Simulation summary

Crystal; Case; Theory; Remark; Result
perovskite modification of NaTaO3; stress-free, space group Pnma; HSE06 on r2SCAN+rVV10 geometries; not checked against measurements; calculated E_gap 4.28 eV
a CuInP2S6-type monolayer of AgAlP2Se6; relaxed from a polar start, dipole pointing up; PBEsol with spin-orbit coupling; "not checked against measurements; it has no polar well"; calculated E_gap 1.42 eV
wurtzite polymorph of AlN with P substituting for 8.33 of every 100 anions; stress-free, Al48P4N44 cell; HSE06 on r2SCAN+rVV10 geometries; this method missed its lab check; calculated E_gap (counting any defect levels) 4.62 eV
a bilayer of PtSSe (Se-Pt-S from the bottom) on HfS2 in AbC AcB stacking; sites lettered from the bottom, anions in capitals, strained to a common lattice; r2SCAN+rVV10; not checked against measurements; calculated E_gap 0.80 eV
zinc blende ZnS with Mg on 33.3% of the cation sites; stress-free, one quasi-random Zn32Mg16S48 cell; HSE06 on r2SCAN+rVV10 geometries; this method missed its lab check; calculated E_gap (counting any defect levels) 3.74 eV
polar Pca2₁ phase of HfO2 with 6.25 cat.% La and compensating vacancies on 1.56% of O sites; clamped to the polar phase's (111) plane at +1% biaxial strain, in its own lowest orientation, one quasi-random Hf30La2O63 cell; r2SCAN+rVV10; not checked against measurements; calculated E_gap (counting any defect levels) 4.00 eV
rock salt AlN with Be on 8.33% of the cation sites and Ge on 8.33% of the cation sites; stress-free, one quasi-random Al40Be4Ge4N48 cell; DFT (LDA); the same calculation in HSE06 missed its lab check; calculated E_gap (counting any defect levels) 2.89 eV
wurtzite ZnO with Ce on 2.08% of the cation sites and compensating vacancies on 2.08% of the cation sites; stress-free, one quasi-random Zn46CeO48 cell; DFT (LDA); the same calculation in HSE06 missed its lab check; calculated E_gap (counting any defect levels) 0.87 eV
non-polar orthorhombic (Pbcn) HfO2 with Ca on 6.25% of the cation sites and Ta on 12.5% of the cation sites; stress-free, one quasi-random Hf26Ta4Ca2O64 cell; DFT-PBEsol; not checked against measurements; calculated E_gap (counting any defect levels) 3.86 eV
layered hexagonal phase of GaN containing strontium at 16.7% and germanium at 16.7% of the cation sites, constrained to stay flat; stress-free, one quasi-random Ga32Sr8Ge8N48 cell; HSE06 on r2SCAN+rVV10 geometries; this method missed its lab check; calculated E_gap (counting any defect levels) 1.63 eV
parallel bilayer of CdI2-type ZnCl2 on HfS2 in AbC AbC stacking; sites lettered from the bottom, anions in capitals, strained to a common lattice; rev-vdW-DF2; not checked against measurements; calculated E_gap 1.09 eV
rock salt GaN with Li on 4.17% of the cation sites and Hf on 8.33% of the cation sites; stress-free, one quasi-random Ga42Hf4Li2N48 cell; DFT-r2SCAN; the same calculation in HSE06 missed its lab check; calculated E_gap (counting any defect levels) 1.50 eV
bilayer of MoSiGeN4 (N-Si-N-Mo-N-Ge-N from the bottom) in AbBcBbA BcCaCcB stacking; sites lettered from the bottom, anions in capitals; optB86b-vdW; not checked against measurements; calculated E_gap 0.94 eV
antipolar o-HfO2 (Pbca) doped with 3.12 cat.% La and with H on 1.56% of the anion sites; stress-free, one quasi-random Hf31LaO63H cell; DFT-PBEsol; not checked against measurements; calculated E_gap (counting any defect levels) 4.13 eV
rock-salt MgO with 1 Ga for Mg and 1 Li for Mg in 16 formula units; lowest arrangement found, stress-free, space group I4/mmm; HSE06 on r2SCAN+rVV10 geometries; not checked against measurements; calculated E_gap 6.42 eV
Ba-alloyed rock-salt SrO containing 8 Ba in place of Sr per 16 formula units; one quasi-random cell, stress-free, space group P1; DD-PBE0 on r2SCAN+rVV10 geometries; not checked against measurements; calculated E_gap 4.34 eV
(Sc, V) co-doped rutile TiO2 with 1 Sc and 1 V on Ti sites in 16 formula units; lowest arrangement found, stress-free, space group Cm; DFT (LDA); not checked against measurements; calculated E_gap 1.66 eV
wurtzite-type GaN with beryllium substituted on 8.33% and tin on 8.33% of the cation sites; stress-free, one quasi-random Ga40Be4Sn4N48 cell; HSE06 on r2SCAN+rVV10 geometries; this method missed its lab check; calculated E_gap (counting any defect levels) 2.63 eV
sphalerite-structure ZnO:(Li,B) with 4.17 at.% Li and 4.17 at.% B relative to all cations; stress-free, one quasi-random Zn44Li2B2O48 cell; DFT-PBEsol; the same calculation in HSE06 missed its lab check; calculated E_gap (counting any defect levels) 0.72 eV
polar Pca2₁ ZrO2 with cation-site fractions of 3.12% Ge and 3.12% Ce; stress-free, one quasi-random Zr30GeCeO64 cell; DFT-HSE06; not checked against measurements; calculated E_gap (counting any defect levels) 4.13 eV
ZrO2, tetragonal, S.G. P42/nmc, cation sites 6.25% Mg and 12.5% Ta; stress-free, one quasi-random Zr26Ta4Mg2O64 cell; DFT-r2SCAN; not checked against measurements; calculated E_gap (counting any defect levels) 4.08 eV
Pca2₁ HfO2 with 12.5% Ti on the cation sites; (111) film at 0% biaxial strain, one quasi-random Hf28Ti4O64 cell, uniform polarization reversal with the polar and spacer layers swapping roles; HSE06 on r2SCAN+rVV10 geometries; -; calculated E_gap (at the transition state) 4.98 eV
Ca-alloyed rock-salt BaO containing 2 Ca in place of Ba per 16 formula units; one quasi-random cell, stress-free, space group Fmmm; r2SCAN+rVV10; "not checked against measurements; its symmetry isn't settled"; calculated E_gap 2.30 eV
parallel bilayer of GaSe-type AlSe in AbbA BccB stacking; sites lettered from the bottom, anions in capitals; rev-vdW-DF2; not checked against measurements; calculated E_gap 1.66 eV
HfO2:S in the polar Pca21 orthorhombic phase, 1.56% anion-site substitution; stress-free, Hf32O63S cell, uniform polarization reversal with the polar and spacer layers swapping roles; HSE06 on r2SCAN+rVV10 geometries; -; calculated E_gap (at the transition state) 5.47 eV
a parallel bilayer of H-WTe2 on PtS2 in AbC AbA stacking; sites lettered from the bottom, anions in capitals, strained to a common lattice; rev-vdW-DF2; not checked against measurements; calculated E_gap 0.55 eV
layered hexagonal (held flat) ZnO with Li on 4.17% of the cation sites and Sc on 4.17% of the cation sites; stress-free, one quasi-random Zn44Li2Sc2O48 cell; DFT-PBEsol; the same calculation in HSE06 missed its lab check; calculated E_gap (counting any defect levels) 1.01 eV
polar orthorhombic (Pca21) HfO2 with Sc on 3.12% of the cation sites and P on 3.12% of the cation sites; stress-free, one quasi-random Hf30ScPO64 cell, uniform polarization reversal through the tetragonal structure; HSE06 on r2SCAN+rVV10 geometries; the tetragonal structure is distorted; calculated E_gap (at the transition state) 5.47 eV
perovskite BaZrO3 with 1 Sc for Zr and 1 Ta for Zr in 8 formula units; lowest arrangement found, stress-free, space group P4/mmm; r2SCAN+rVV10; "not checked against measurements; its symmetry isn't settled"; calculated E_gap 3.31 eV
WS2 monolayer on a polar α-In2Se3 monolayer; √7×√7 on 2×2 cells, rotated by 19°, the polar layer strained to fit, the polar layer's dipole towards WS2, which lies on its fourfold side; HSE06 on r2SCAN+rVV10 geometries; not checked against measurements; calculated E_gap 1.43 eV
monoclinic ZrO2 of space group P21/c doped with Al at a 3.12% cation-site fraction and Cl at a 1.56% anion-site fraction; stress-free, one quasi-random Zr31AlO63Cl cell; DFT-HSE06; not checked against measurements; calculated E_gap (counting any defect levels) 5.34 eV
antipolar orthorhombic (Pbca) ZrO2 doped with 12.5 cat.% Sc, charge-compensated by oxygen vacancies on 3.12% of the O sites; clamped to the polar phase's (111) plane at -2% biaxial strain, in its own lowest orientation, one quasi-random Zr28Sc4O62 cell; HSE06 on r2SCAN+rVV10 geometries; not checked against measurements; calculated E_gap (counting any defect levels) 5.18 eV